## (11-23) GB in Ru (model 2)
PET-MAD (a learned potential) results
E_GB: 1.81 J m⁻²
GB expansion e_GB: 0.331 angstrom